First-principles data

amorphous SiO2 with 4.1 OH per nm², C atom (in a molecule with no bond to the surface; bonded to 3 H and Si; one of 3 alike) of intact adsorbed SiMe3(NMe2), coverage 0.69 per nm² / r2SCAN+rVV10 (remark: one small patch, and a learned potential made the glass; the surface is metastable, as it has a lower form) / bond distance R(C–H) 1.09 angstrom / bond distance R(C–Si) 1.86 angstrom / z − z(top heavy atom of the adsorbate-free surface) -0.2 angstrom